DFT results

Calculations on a zinc–copper defect pair (Zn<sub>Si</sub>–Cu<sub>i</sub>) in silicon (charge +1, spin 1, about C3v symmetry, nucleus: Si with 4 Si at 2.36 to 2.37 Å, 3.79 Å from the atom with the most spin, mean of 6 alike) with hybrid DFT (HSE06) (remark: the ground state is unsure; probably depends on the cell's size) yield a net spin within the atom's Voronoi cell of 0.031 electrons, a local s-channel spin population (PAW-sphere projection) of 0.001 electrons, an integrated p spin density inside the atomic PAW sphere of 0.014 electrons and a d contribution to the site's PAW-sphere spin magnetisation of 0.001 electrons.